Simulation summary

Compound, Symmetry, Case, Functional, Remark, Result
N on O's site in amorphous Ga-Zn oxide (Ga:Zn = 1:5), -, "at an O site originally bonded to Ga at 1.87 Å, Zn at 2.02 Å, Zn at 2.03 Å, Zn at 2.12 Å, Fermi level at the conduction band minimum, against ½N2 and ½O2", HISS, "a learned potential made the glass; not checked against measurements, and a related check on crystals missed; one site in one model", E^f (q = +1) 6.71 eV; E^f (q = -1) 3.58 eV
amorphous SiOₓ with x = 1.75 (modelled as Si40O70), -, "one H2O molecule, at one cell's lowest site, centred 2.71 Å from the nearest atom of the undisturbed glass, closest contact H to O 2.06 Å", rev-vdW-DF2 on r²SCAN+rVV10 geometries, not checked against measurements; the glass is a bond-switching model, "ΔE_sol (free gas → dissolved state, negative if exothermic) -0.58 eV"
β-Ga2O3 (C2/m) with Si on 8.33% of the Ga sites (3.2×10²¹ cm⁻³), -, "periodic array of neutral dopants, site beside 4 O, at the undoped r2SCAN lattice, no spin-orbit coupling", LAK on r²SCAN geometries, not checked against measurements, "VBM energy of the doped crystal relative to the pristine VBM, after alignment at the host cores -0.085 eV; unfolded spectral weight of the valence band maximum 87 %; silicon character of the valence band edge 0.2 %; doping-induced conduction band edge shift (aligned at the host cores) -0.120 eV; Bloch character retained by the conduction band edge 98 %; Si-projected weight of the conduction-band edge 2.5 %"
a-SiO2 with a surface OH coverage of 4.1 per nm², -, "tricarbonyl(trimethylenemethane)ruthenium adsorbed on a full inhibitor layer of butanoic acid (bound by nPrCOOH + OH* → C4H7O2* + H2O; 3.4 per nm²), 1.45 nm² cell", transition-state theory on ωB97M-V//r²SCAN+rVV10, not checked against measurements; one patch of a glass that a learned potential made; the slab has a lower form; with estimated vibrations, "Arrhenius activation energy Ea,des for desorption of the intact molecule, T = 250 °C 0.64 eV; log10 of the rate constant for non-dissociative desorption in s⁻¹ at 150 °C 9.9; log10 of the rate constant for non-dissociative desorption in s⁻¹ at 250 °C 11.4; log10 of the rate constant for non-dissociative desorption in s⁻¹ at 350 °C 12.4"
"a-SiCN:H (21 at.% H, Si46N32C26H28)", -, "reaction Si-N + HF → Si-F + H-N of one molecule with one Si-N bond, at one 1.77 Å bond picked for a low transition state, with the attacked Si bonded to 1 H and 3 N, and the leaving N to 3 Si at angles of 113° and 116° to the bond", transition-state theory on r²SCAN+rVV10, not checked against measurements; the glass is a bond-switching model; this glass's gap and easiest reactions may be those of defects; may be several orders of magnitude too high; no tunnelling or back reaction, base-10 logarithm of the unimolecular rate constant in s⁻¹ for reaction of the pre-reactive complex at 25 °C 7.1; log10 of the number of reactions per bond per second at 25 °C when equilibrated with the gas at 1 bar 7.1
the aqueous cleavage of the Si-Si bond of SiH2F-SiH3 (a cluster model of silicon) by OH⁻, -, "3 further explicit waters, etchant at 1 mol/L, associative path", PBE0-D3(BJ)/SMD//B3LYP-D4, "this method missed its lab check; rough, as its top isn't a saddle", largest free energy barrier at 25 °C measured from the reactants or any preceding minimum 39.5 kJ mol⁻¹; log10 of the Eyring rate constant per bond (s⁻¹) at 25 °C and 1 M etchant 5.9
ZrAl, Cmcm, Zr vacancy defect (Vac_Zr), PBEsol + dilute-defect thermodynamics, not checked against measurements, "E_f,eff (low T, stoichiometric composition) 2.99 eV"
Cl⁻ coordination to aqueous [AuCl3(H2O)] forming [AuCl4]⁻ with loss of H2O, -, -, ωB97M-V/C-PCM//B3LYP-D4 with no outer waters, the same calculation in ωB97M-V/SMD missed its lab check, binding constant expressed as log10 K at 25 °C 14.9
aqueous cleavage of the Zr-O bond of Zr(OH)3-OSi(OH)3 (a cluster model of a silicate of Zr) by water, -, "3 further explicit waters, in pure water, hydrolysis", LC-ωPBE-D3(BJ)/SMD//B3LYP-D4, "this method missed its lab check; includes the metal's uptake of water; the metal may hold too few waters; forms with a further bridge, which can be much lower, were left out", Gibbs energy change ΔG for forming the prereaction complex from the separated reactants at 25 °C -31.3 kJ mol⁻¹; ΔG(separated reactants → TS) at 25 °C for Zr–O rupture 18.6 kJ mol⁻¹; free energy of the product complex with respect to the isolated reactants at 25 °C -9.8 kJ mol⁻¹
lone Ti atom on a substrate-free pristine 1H-NbS2 single layer, -, "where it lands, in a periodic sheet of 48 atoms", rev-vdW-DF2, -, "WF, atom side 5.42 eV"
dissociation of gaseous AlH(PH3) into AlH and PH3, -, -, PBE0-D3(BJ)//ωB97X-D3(BJ), not checked against measurements, BDE at 0 K 0.37 eV
one Mo atom on free-standing graphene with a six-atom hole (one ring) whose 6 rim atoms each carry one H, -, where it lands, r²SCAN+rVV10, -, QB(Mo) 0.65 e; local magnetic moment on the Mo atom from Hirshfeld partitioning 3.90 Bohr magnetons; net spin moment 4 Bohr magnetons; d_min(Mo–C) 2.18 Å
an adlayer of atomic Cl on Ni/Si-terminated NiSi(010) (axes b < a < c), -, 1.16 nm² cell, rev-vdW-DF2, not checked against measurements; the surface itself rearranges; at best metastable in rev-vdW-DF2, "E_f per adsorbate at 12.1 nm⁻² (average, referenced to Cl2(g)) -1.37 eV"
gaseous Ru(EtCp)Me(CO)⁻, -, "doublet, anion of: carbonyl(ethylcyclopentadienyl)(methyl)ruthenium", ωB97X-D3(BJ), -, Ru partial atomic charge (Hirshfeld) 0.21 e; total Hirshfeld charge of the C2H5C5H4 fragment -0.51 e; Hirshfeld charge on the CH₃ ligand -0.35 e; Hirshfeld charge on the CO ligand -0.36 e; net Hirshfeld spin population at the Ru site 0.79; Hirshfeld spin population on the ethylcyclopentadienyl ligand 0.11
elementary step P2* → 2 P* on IrAl(110) with mixed Al/Ir termination, -, -, harmonic transition-state theory on rev-vdW-DF2, "this method missed its lab check on barriers; no saddle, and the path may rise further", "log10 of the reverse rate constant in s⁻¹ at 300 °C, per site at unit coverages 11.3"
clean (110)-oriented RuAl surface, -, "C atom (bonded to 3 H and B) of intact adsorbed BMe3, coverage 1.00 per nm²", r²SCAN ΔSCF on r²SCAN+rVV10 geometries, not checked against measurements, "core-level C 1s binding-energy shift (relative to C bonded to 3 H and B in gaseous BMe3, after adding the adsorbate-free surface's work function) -1.77 eV; initial-state part of the C 1s shift (relative to C bonded to 3 H and B in gaseous BMe3, after adding the adsorbate-free surface's work function) 1.09 eV; final-state (screening) part of the C 1s shift (relative to C bonded to 3 H and B in gaseous BMe3, after adding the adsorbate-free surface's work function) -2.86 eV"
gas-phase reaction Zn(nPr)Cl → ZnHCl + propene, -, -, transition-state theory on PBE0-D3(BJ), not checked against measurements, lg(k∞/s⁻¹) at T = 200 °C -9.8; lg(k∞/s⁻¹) at T = 300 °C -5.7; lg(k∞/s⁻¹) at T = 400 °C -2.9
otherwise H-covered Si(110), -, "band of the bend of SiH bonded to three Si (2 modes per cell) at the reacting site after the step Si2H6(g) → Si2H5* + H* (at two bonded surface atoms (bare Si and bare Si)), 1.3 nm² cell", r²SCAN+rVV10, the product may have lower forms, ω_harm (lowest mode of the band) 626 cm^-1; harmonic frequency ω of the band's highest-frequency mode 639 cm^-1
MoGe2, Pnma, "r2SCAN structure, axes b < a < c", HSE06 hybrid DFT, "its Fermi surface is small, so slight doping could change this greatly", ballistic conductance per unit area across the (111) plane 0.0417 ×10¹⁵ S/m²
the aqueous equilibrium [Cu(H2O)6]²⁺ + S2O3²⁻ ⇌ [Cu(S2O3)(H2O)3] + 3 H2O, -, "ligand, in any protonation state: thiosulfate", LC-ωPBE-D3(BJ)/SMD//B3LYP-D4 with no outer waters, the same calculation in ωB97M-V/SMD missed its lab check; the method's mean absolute error on like measurements is 8.8 log units, binding constant expressed as log10 K at 25 °C 21.4
"indium zinc oxide (amorphous, 1 In per 3 Zn)", -, "O atom (bonded to 1 In and 3 Zn at 1.96 to 2.08 Å), defect-free, quenched sample 1", LAK on r²SCAN geometries, such values missed their lab check; a learned potential made the glass, C_Q(¹⁷O) 2.67 MHz
B-Nb2O5, -, As dopant on a Nb site (As_Nb), HSE06 hybrid DFT, the carriers may be the host's own; a charge may not be stable; the host's gap is unsure, transition level (4+/0) above Ev 1.17 eV; transition level (4+/0) below Ec 3.00 eV
single Cu adatom on Mo(110) with Ir in a quarter of its top layer, -, -, GGA-PBEsol, not checked against measurements; the added element's arrangement is assumed, Ea for hopping along the fast-diffusion direction 0.445 eV
the gas-phase reaction Hf(NHMe)(OMe)3 → HfH(OMe)3 + HN=CH2, -, -, PBE0-D3(BJ), not checked against measurements, ΔH(298 K) of reaction 205.2 kJ mol⁻¹; ΔS_rxn at 298 K and 1 bar 145 J/(mol K)